Simulation summary

Nb₂Se (space group C2/m, no. 12) was studied in DFT (r2SCAN), where its ρλ along the worst axis equals 31.1 ×10⁻¹⁶ Ω m².